Calculated properties

Crystal  Symmetry  System  Functional  Remark  Donor CTL below the CB minimum [eV]  Ionisation energy of the defect's deepest level with respect to the closer band edge [eV]
BeCd$_3$S$_4$  I$\bar{4}$2m, #121  Ga$_{\mathrm{Cd}}$ center  a hydrogen-like model (on r2SCAN's band mass)  a hydrogen-like estimate  0.04  0.04